Calculated properties

Within MN15-L, O8TiZr3 (P-43m, No. 215) (+2.4% equibiaxial strain in (001), other strain components zero) is found to have an effective mass of electrons of 2.05 m0.